{"compound": "ZnSnO3 (11-20) (R3c) contacted by NdPt2 (110) (Fd-3m)", "method": "r²SCAN+rVV10 with HSE06 band edges", "remark": "this method failed a lab check: a barrier's change between two metals on one substrate; 4f levels left out", "barrier height ΦBn [eV]": -0.10, "barrier height ΦBp [eV]": 3.25}
{"compound": "BeS (110) (F-43m) contacted by TiAl (101) (P4/mmm)", "method": "r²SCAN+rVV10 with HSE06 band edges", "remark": "this method failed a lab check: a barrier's change between two metals on one substrate", "barrier height ΦBn [eV]": 1.08, "barrier height ΦBp [eV]": 3.00}